Simulation summary

Task: estimate the DFT (LDA) result for the (110) surface plane of triclinic WCuO4 (P-1, No. 2) (10.3 Å film) (remark: not the ground state; doubtful: it includes the strain energy of another functional's geometry).
Answer: surface energy per unit area 1.14 J/m^2

Q: What does DFT-PBEsol give for the (101) surface plane of AlMn3V2 (P4/mmm, No. 123) (8.2 Å film) (remark: doubtful)?
A: The surface energy per unit area is 3.14 J/m^2.

Task: estimate the optB88-vdW result for the (010) surface plane of Nb2ZrC3 (Immm, No. 71) (6.8 Å film) (remark: doubtful: it includes the strain energy of another functional's geometry).
Answer: surface energy per unit area 1.74 J/m^2

Q: What does DFT-PBEsol give for the (100) surface plane of PdPtBa2 (P21/m, No. 11) (5.7 Å film)?
A: The surface energy per unit area is 0.41 J/m^2.

Q: What does PET-MAD-S 1.6 (machine-learned potential) give for the (001) surface plane of ZnCu3Pt (C2/m, No. 12) (16.5 Å film)?
A: The surface energy per unit area is 1.51 J/m^2.

Q: What does DFT (r2SCAN) give for the (10-10) surface plane of Al2InP2As (P63mc, No. 186) (6.9 Å film)?
A: The surface energy per unit area is 0.66 J/m^2.

Q: What does HISS give for the (110) surface plane of inverse Heusler CoFe2Si (5.9 Å film) (remark: doubtful: it includes the strain energy of another functional's geometry)?
A: The surface energy per unit area is 1.26 J/m^2.

Q: What does DFT (r2SCAN) give for the (100) surface plane of Ni3Fe2Mn (P4/nmm, No. 129) (3.5 Å film)?
A: The surface energy per unit area is 2.14 J/m^2.

Q: What does DFT (r2SCAN) give for the (010) surface plane of HfTlS2F (P21/m, No. 11) (7.3 Å film)?
A: The surface energy per unit area is 0.47 J/m^2.

Task: estimate the HSE12s result for the (10-10) surface plane of Al2CuRu3 (P-3m1, No. 164) (14.5 Å film) (remark: doubtful: it includes the strain energy of another functional's geometry).
Answer: surface energy per unit area 2.30 J/m^2

Task: estimate the TM result for the (010) surface plane of Al5AuPtLa (Imm2, No. 44) (10.9 Å film) (remark: doubtful: it includes the strain energy of another functional's geometry).
Answer: surface energy per unit area 1.54 J/m^2

Task: estimate the DFT-PBEsol result for the (110) surface plane of AgMn2Hf3 (P4/mmm, No. 123) (8.8 Å film).
Answer: surface energy per unit area 2.13 J/m^2